LDA run on ScAgO2 (I41/amd) (remark: doubtful: the gap is so narrow that the bands may be inverted) finished: harmonic average of the effective mass of holes over crystal directions = 1.232 m₀
GGA-PBE run on alpha-silicon nitride, +0.75% biaxial strain in the (0001) plane (remark: doubtful) finished: harmonic average of the effective mass of holes over crystal directions = 1.384 m₀
r²SCAN run on ordered CdSe0.75Te0.25 (Cm) finished: harmonic average of the effective mass of holes over crystal directions = 0.228 m₀
GGA-PBE run on CdZnBe2O4 (Pm) (remark: doubtful) finished: harmonic average of the effective mass of holes over crystal directions = 1.004 m₀